Calculated properties

r2SCAN+rVV10 gives Cu3NbTe3S [R3m] an average Bader charge of Cu of 0.22 e, an average Bader charge of Nb of 1.39 e, an average Bader charge of Te of -0.41 e and an average Bader charge of S of -0.82 e. r2SCAN gives Sc3NiIr2 [P4/mmm] a 400–700 nm absorption cross section per volume of a sphere in water in the small-particle limit of 21 μm²/μm³ and a 700–1350 nm absorption cross section per volume of a sphere in water in the small-particle limit of 4.9 μm²/μm³. r2SCAN predicts that Mg$_3$Au$_2$Ga$_4$ [C2/m] has an interband ε$_2$ at 3 eV of 15 and an interband ε$_2$ at 5 eV of 3.5. r2SCAN gives Sc$_3$PdAu$_2$In$_3$ [P-62m] a plasma energy ħω_p of 3.09 eV, a root mean square (RMS) electron velocity on the Fermi surface of 4.40 ×10⁵ m/s, a λ × ρ$_0$ of 24.2 ×10⁻¹⁶ Ω m², a minimum unscreened plasma frequency of 1.39 eV, a largest principal plasma frequency of 4.98 eV and an electrical resistivity times electron mean free path (ρ·λ) for transport along the best axis of 9.90 ×10⁻¹⁶ Ω m².